rhombohedral Zr6AlO (11-20) (space group No. 148), 12.5 Å thick
functional: GGA-PBEsol
work function φ: 3.62 eV

trigonal Hf6In2N (0001) (space group No. 164), 10.2 Å thick
functional: r2SCAN+SOC
work function φ: 4.33 eV

hexagonal MnCuGa (10-10) (space group No. 189), 14.1 Å thick
functional: r2SCAN+rVV10
work function φ: 4.47 eV

tetragonal Ca2MgRh2 (100) (space group No. 127), 6.9 Å thick
functional: GGA-PBEsol
work function φ: 3.08 eV